Calculated properties

the gas-phase dissociation GeEtCl3⁻ → GeEtCl2⁻ + Cl was studied in ωB97M-V//ωB97X-D3(BJ) (remark: not checked against measurements), where its fragmentation energy at 0 K equals 2.39 eV.
F-43m GaAs containing 6.9×10²⁰ cm⁻³ of Cd_Ga defects (3.12% of Ga sites) (neutral dopants on a regular lattice, r2SCAN cell of the dopant-free crystal, SOC off) was studied in DFT-r2SCAN (remark: not checked against measurements), where its L-valley energy relative to the conduction band minimum in the undoped host equals 0.409 eV and its change in L-valley energy upon doping, measured from the conduction band edge equals 0.013 eV.
Within DFT-r2SCAN, amorphous gallium zinc oxide (Ga:Zn = 1:5 in atomic ratio) with interstitial chlorine (charge -1, as a chloride ion, with Cl bonded to Zn at 2.36 Å, Zn at 2.60 Å, Zn at 2.82 Å) (remark: a learned potential made the glass) is found to have a highest harmonic vibrational frequency of the defect atoms (host fixed) of 232 cm^-1 and a Bader charge of that Cl of -0.69 e.
Within r²SCAN+rVV10 with HSE06 band edges, Cu at an interstitial site in alpha-germanium telluride (remark: a lower state may be missing; this method missed its lab check) is found to have a highest thermodynamically stable charge state of 1 e and a q$_{min}$ (lowest stable charge state) of 0.00 e.
Within r²SCAN ΔSCF on HSE06 geometries, a Si atom (bonded to 3 Si at 2.34 to 2.39 Å; 2.1 Å from the defect's centre; 6.7 Å into the Si from the interface) at a Si vacancy (charge -1; spin moment 1 μB; 6.7 Å into the Si from the interface) in a stack of SiO$_2$/Si(110) (remark: atoms' shifts narrowly missed their lab check; one small model of the interface; the mean of any spin-split line; the frozen core made Si's shifts 12% too large in test molecules; not converged with the cell's size) is found to have a Si 2p BE shift vs. the same atom without the defect of -1.17 eV.
the gas-phase ion-pair formation e⁻ + ZrCl(OMe) → ZrCl⁺ + OCH3⁻ + e⁻ was studied in CCSD(T)//ωB97X-D3(BJ) (remark: not checked against measurements; a ground state's spin is unsure), where its thermochemical threshold E$_{th}$(0 K) equals 10.39 eV.
Within a collision-limit estimate on PBE0-D3(BJ), the gas-phase reaction Ga(hfac) → Ga + hfac (hfac: hexafluoroacetylacetonato) (remark: not checked against measurements) is found to have an upper-limit estimate of log10(k$_∞$ / s⁻¹) at T = 200 °C of -31.1, an upper-limit estimate of log10(k$_∞$ / s⁻¹) at T = 300 °C of -22.6 and an upper-limit estimate of log10(k$_∞$ / s⁻¹) at T = 400 °C of -16.6.
Within B2GP-PLYP-D3(BJ)//ωB97X-D3(BJ), the gas-phase dissociative electron attachment e⁻ + GaMe(OH) → GaMe + OH⁻ (remark: not checked against measurements) is found to have a thermochemical threshold E$_{th}$(0 K) of 1.20 eV.
an isolated pair of neutral Y and Pt atoms (lowest electronic state found, spin-unrestricted) was studied in scalar-relativistic r²SCAN, where its ⟨S²⟩ at 0.35 Å equals 3.76, its ⟨S²⟩ at 0.4 Å equals 3.77, its ⟨S²⟩ at 0.45 Å equals 3.76, its ⟨S²⟩ at 0.5 Å equals 3.76, its ⟨S²⟩ at 0.6 Å equals 3.76 and its ⟨S²⟩ at 0.7 Å equals 3.75.
Within HSE06//r²SCAN+rVV10, initially bare Ge(100), with buckled dimers (p(2×2)), after adsorbing 0.8 HBr per nm² (1.28 nm² cell) (remark: r2SCAN+rVV10 missed its lab check on level shifts) is found to have a surface-modification-induced change in vacuum level relative to the electrostatic potential at the slab center of 0.27 eV.
Within CCSD(T)//ωB97X-D3(BJ), the gas-phase DEA reaction SnH$_3$F + e⁻ → SnH$_3$⁻ + F (remark: not checked against measurements) is found to have a thermochemical threshold E$_{th}$(0 K) of 3.16 eV.
gaseous IF2 (name: iodine difluoride) was studied in ωB97X-D3(BJ), where its net Hirshfeld charge on the I atom equals 0.51 e, its Hirshfeld atomic charge of each F equals -0.25 e, its Hirshfeld N$_α$ − N$_β$ for the I atom equals 0.73 and its Hirshfeld atomic spin population of each F equals 0.14.
The reaction [C4H11O3P]* + Ru(tmm)(CO)3 → [C4H11O3P]Ru(tmm)(CO)2* + CO (Ru(tmm)(CO)3 = tricarbonyl(trimethylenemethane)ruthenium) at a full inhibitor layer of butylphosphonic acid (bound by BuPO3H2 → PC4H10O3* + ½ H2; 5.4 per nm²), less one molecule per cell, on bare (110) face of tungsten (10 Pa gas pressure, 1.48 nm² cell) was studied in transition-state theory on r²SCAN+rVV10 (remark: not checked against measurements; a structure isn't fully relaxed; from a constrained structure, not a true saddle; the reference layer relaxed to a lower form; with estimated vibrations), where its log10 of the attempt frequency for reaction from the adsorbed state in s⁻¹ at 250 °C equals 10.3 and its log k (base 10, k in s⁻¹) for the surface reaction from the adsorbed state at 250 °C equals -28.2.
Within DFT-HSE06, an As-for-Ga substitution in hexagonal gallium nitride (total spin moment of 0 μB in the +2 charge state and 1 μB in the +1 charge state) (remark: one charge is never the lowest (negative U); such values missed their lab check) is found to have a Franck–Condon relaxation energy in charge state +2 after a vertical transition from charge state +1 of 1.45 eV, a Huang-Rhys parameter for charge state +2, from the relaxed geometry of charge state +1 of 22, an effective mode energy in charge state +2, one-dimensional +2/+1 configuration coordinate of 64 meV, an effective mode energy in charge state +1, one-dimensional +2/+1 configuration coordinate of 41 meV and a PL FWHM (0 K, hole capture, initial charge +1) of 0.65 eV.
Within optB88-vdW//r²SCAN+rVV10, the reaction [C2H3O2]* + Ru(EtCp)(dmpd) → dmpd* + [C2H3O2]Ru(EtCp)* (Ru(EtCp)(dmpd) = (2,4-dimethylpentadienyl)(ethylcyclopentadienyl)ruthenium) at a full inhibitor layer of acetic acid (bound by AcOH → C2H3O2* + ½ H2; 7.6 per nm²) on bare Ru(0001) (1.57 nm² cell) (remark: not checked against measurements; a surface atom is drawn up, over an unknown barrier; from a constrained structure, not a true saddle; its electronic state is in doubt) is found to have an energy of the transition state with respect to the separated reactants of 7.46 eV and an E$_a$ from the adsorbed state of 8.10 eV.
gaseous Ga(acac)2 (name: bis(acetylacetonato)gallium) was studied in ωB97M-V//ωB97X-D3(BJ) (remark: not checked against measurements), where its vertical IP equals 4.86 eV, its AIE equals 4.48 eV, its vertical EA equals 0.61 eV, its electron affinity (adiabatic, anion rearranged) equals 1.96 eV and its vertical detachment energy of the rearranged anion equals 3.78 eV.